Computed values

DD-RSH-CAM predicts that Rh_Ga in gallium nitride (remark: less sure for a partly filled d or f shell) has an E(+/2+) - E_VBM of 1.14 eV, an E_CBM - E(+/2+) of 2.49 eV, an E(0/+) - E_VBM of 1.64 eV, an E_CBM - E(0/+) of 2.00 eV, an E(−/0) - E_VBM of 2.19 eV and an E_CBM - E(−/0) of 1.45 eV.
r²SCAN+rVV10 predicts that the etch step *CuI + *I → CuI2(g) (the Cu is an adatom, and takes I from the terrace) on (111) surface of copper carrying 1.1 I per nm² on the terrace (0.88 nm² slab cell) has a Bader charge of the reacting I atom at the transition state of -0.33 e.